crystal & space group & system & method & remark & result \\
\hline
adsorbed layer of NO on Si-terminated NbSi$_{2}$(10-12) & - & 1.53 nm² cell & optB88-vdW//rev-vdW-DF2 & not checked against measurements; the surface itself rearranges; at best metastable in rev-vdW-DF2; lies above a mixture of thinner and denser layers in rev-vdW-DF2 & mean adsorption energy per adsorbate (negative if bound) (9.1 per nm²) -2.21 eV \\
monoclinic ZrO$_{2}$ & P2$_{1}$/c, #14 & hydrogen in an interstitial position (H$_\text{i}$), net spin 0 μB at charge +1 and 1 μB at charge 0 & HSE06 hybrid DFT & one charge is never the lowest (negative U); such energies were too low in their lab check & vertical photoionization energy (electron release from charge 0) 1.11 eV \\
wurtzite GaN & P63mc & vacancy of Ga next to interstitial H, charge -1, spin 1/2, about C1 symmetry, nucleus: Ga with 4 N at 1.92 to 1.95 Å, 1.94 Å from the atom with the most spin & PBEsol on HSE06 geometries & the sign means little, as η is near 1 & quadrupole coupling eQVzz/h of ⁶⁹Ga 8.25 MHz \\
β-Si3N4 & P63/m & C on N's site next to interstitial O, charge 0, spin 1/2, on the N site with 3 Si at a mean 1.74 Å, about Cs symmetry, nucleus: N with 3 Si at 1.73 to 1.75 Å, 3.38 Å from the atom with the most spin, mean of 2 alike & PBEsol on HSE06 geometries & - & isotropic ¹⁴N hyperfine coupling a 5.38 MHz; axial ¹⁴N hyperfine coupling b (A∥ = a + 2b) 1.19 MHz; quadrupole coupling eQVzz/h of ¹⁴N -2.25 MHz; net spin on the atom (in its Voronoi cell) 0.022 electrons \\
Mo (bcc) grain boundary (Σ3, twist, (110) plane) with H solute & - & one solute atom per 0.84 nm² & r2SCAN meta-GGA & not checked against measurements & free-surface segregation energy from an interstitial site in bulk Mo (negative if bound) (solute left where the cleavage finds it) -1.39 eV \\
amorphous InGaZnO4 of low density (5.24 g/cm³) & - & In atom (bonded to 5 O at 2.06 to 2.27 Å), defect-free, quenched sample 8 & r2SCAN with semicore states & such values missed their lab check, which had only other elements; a learned potential made the glass & quadrupole coupling C_Q of ¹¹⁵In -198 MHz \\
amorphous InGaZnO_x (In/Ga/Zn molar ratio 2/1/2) & - & O atom (bonded to 2 In, 1 Ga and 1 Zn at 1.90 to 2.36 Å), defect-free, quenched sample 3 & HSE06 on r2SCAN geometries & such values missed their lab check; a learned potential made the glass & quadrupole coupling C_Q of ¹⁷O -3.82 MHz \\
loss of one H atom from adsorbed Si$_{3}$H$_{8}$ to the Co/Si-terminated CoSi(100) surface, leaving SiH$_{3}$SiH$_{2}$SiH$_{2}$* and H* & - & - & RPBE//rev-vdW-DF2 & not checked against measurements; an adsorbate has partly split & reaction energy (each species adsorbed separately) -0.24 eV \\
amorphous HfO2 with 6.7 OH per nm² & - & reaction O-[C8H11O2Si]* + Hf(NMe2)4 → O-Hf(NMe2)3* + [C8H11O2Si]NMe2* (Hf(NMe2)4 = tetrakis(dimethylamido)hafnium) at a full inhibitor layer of trimethoxy(phenyl)silane (bound by SiPh(OMe)3 + H* → SiC8H11O2* + CH4O; 2.5 per nm²), 1.19 nm² cell, gas at 10 Pa & transition-state theory on rev-vdW-DF2//r2SCAN+rVV10 & not checked against measurements; from a constrained structure, not a true saddle; one patch of a glass that a learned potential made; with estimated vibrations & log10 of the rate constant of the reaction from the adsorbed state in s⁻¹ (250 °C) -37.7 \\
bare Ru(0001) & - & reaction HfCp(NMe2)3 → C11H22HfN3* + H* (by C-H scission; HfCp(NMe2)3 = (cyclopentadienyl)tris(dimethylamido)hafnium) at a full inhibitor layer of ethanol (bound by EtOH → C2H5O* + ½ H2; 5.7 per nm²), less one molecule per cell,, 1.57 nm² cell & optB88-vdW//r2SCAN+rVV10 & not checked against measurements; an unconfirmed saddle; the inhibitors move aside, over an unknown barrier & transition-state energy (relative to the separated reactants) 0.34 eV; activation barrier (from the adsorbed state) 1.20 eV; shift of the transition-state energy by the inhibitor (inhibited less uninhibited surface, each at its best site) 2.51 eV \\
reaction GeH$_{2}$(OH$_{2}$)(g) + e⁻ → GeH(OH$_{2}$)⁻(g, weakly bound fragment complex) + H(g) & - & - & r2SCAN-D4//ωB97X-D3(BJ) & not checked against measurements & thermochemical threshold energy at 0 K 1.68 eV \\
gas-phase dissociative electron attachment e⁻ + GeMe → Ge⁻ + CH3 & - & - & PBE0-D3(BJ)//ωB97X-D3(BJ) & not checked against measurements & thermochemical threshold energy at 0 K 1.28 eV \\
gas-phase dissociative ionization e⁻ + Ge(OMe) → Ge⁺ + OCH3 + 2 e⁻ & - & - & r2SCAN-D4//ωB97X-D3(BJ) & not checked against measurements & thermochemical threshold energy at 0 K 11.55 eV \\
gas-phase fragmentation of the WO$_{2}$Br⁻ anion to WO$_{2}$⁻ and atomic bromine & - & - & ωB97M-V//ωB97X-D3(BJ) & not checked against measurements; includes a large, rough spin-orbit shift & dissociation energy at 0 K 4.57 eV \\
wurtzite ZnO & P63mc & N migration by the interstitial mechanism, path: the lowest for long-range travel, charge +1 & DFT (PBEsol) & a rival form or path lies close; not checked against measurements & migration volume (positive if pressure raises the barrier) -3.8 Å³ \\
gas-phase NbOF$_{3}$ fragmenting into NbOF$_{2}$ and atomic fluorine & - & - & r2SCAN-D4//ωB97X-D3(BJ) & not checked against measurements & bond dissociation energy at 0 K 6.30 eV \\
niccolite (NiAs) & - & (11-20) top surface, current in that plane and perpendicular to [0001], single crystal with fully diffuse surfaces & r2SCAN + a Boltzmann size-effect model & not checked against measurements; its bulk resistivity comes from a calculation that missed its lab check; the lattice has imaginary phonons at 295 K in one or more functionals & square-wire resistivity at 295 K (5 nm wide) 36.2 μΩ cm; square-wire resistivity at 295 K (10 nm wide) 25.3 μΩ cm; square-wire resistivity at 295 K (20 nm wide) 20.0 μΩ cm \\
a shorted capacitor of polar (Pca21) Hf0.5Zr0.5O2 (001) between W(110) electrodes & - & 10 cation planes thick, ordered alloy, bcc W strained to fit the film, abrupt single-domain model, polarization counted from cubic fluorite & PBEsol with a finer k-mesh on r2SCAN+rVV10 geometries & the same calculation in r2SCAN+rVV10 missed its lab check; includes any change in the interface's bonding & change in the electron barrier on polarization switching (pointing away from the electrode minus toward it) -0.32 eV \\
disordered RuO$_{2}$/Ru(0001) with 3.8 OH nm⁻², a stand-in for ruthenium's native oxide & - & reaction O-[C4H12NSi]* + MoCl5 → O-MoCl4* + [C4H12NSi]Cl at a full inhibitor layer of bis(dimethylamino)dimethylsilane (bound by SiMe2(NMe2)2 + H* → SiC4H12N* + C2H7N; 1.9 per nm²), 1.57 nm² cell & optB88-vdW//r2SCAN+rVV10 & not checked against measurements; a structure isn't fully relaxed; from a constrained structure, not a true saddle; its electronic state is in doubt; one patch of a glass that a learned potential made; the adsorbed precursor is ionized, so this holds only at about one per cell; the true top may be higher & activation barrier (from the adsorbed state) 2.69 eV \\
AlN (wurtzite), Zn content 8.33% and Hf content 8.33% of cation sites & - & (0001) film at -1% biaxial strain, one quasi-random Al40Zn4Hf4N48 cell & r2SCAN+rVV10 & this method missed its lab check & electromechanical coupling kt² 6.7 % \\
SiCl overlayer on Ir(111) & - & 1.03 nm² cell & RPBE//rev-vdW-DF2 & at best metastable in rev-vdW-DF2 & mean formation energy per adsorbate (10.7 per nm², against SiH4(g), HCl(g) and H2(g)) -1.29 eV \\
amorphous SiO$_{2}$ film surface with an areal OH density of 4.1/nm² & - & reaction O-H* + HfCpCl3 → O-HfCl3* + CpH (HfCpCl3 = trichloro(cyclopentadienyl)hafnium), 1.45 nm² cell, gas at 10 Pa & transition-state theory on ωB97M-V//r2SCAN+rVV10 & r2SCAN+rVV10 missed its lab check on sticking probabilities; one patch of a glass that a learned potential made; the adsorbed and transition states count from slightly different forms of the surface; the reference surface relaxed to a lower form; the slab has a lower form; with estimated vibrations & log10 of the rate constant of the reaction from the adsorbed state in s⁻¹ (250 °C) 0.0 \\
Σ3 (111)[1-10] symmetric tilt grain boundary in rock-salt MgO & - & - & DFT (PBEsol) & not checked against measurements & work of separation 4.09 J/m² \\
amorphous InGaZnO_x (In/Ga/Zn molar ratio 5/1/3) & - & O atom (neighbours Zn at 1.98 Å (which has 6 O), In at 2.07 Å (6 O), In at 2.11 Å (6 O)), defect-free, quenched sample 1, 1 eV broadening, energy scale calibrated to ZnO's measured peak & r2SCAN with a full core hole & not checked against measurements; a learned potential made the glass & peak cross-section of the O K-edge absorption (1st of 4 peaks) 0.90 Mb; peak cross-section of the O K-edge absorption (2nd of 4 peaks) 0.65 Mb; peak cross-section of the O K-edge absorption (3rd of 4 peaks) 0.66 Mb; peak cross-section of the O K-edge absorption (4th of 4 peaks) 0.56 Mb \\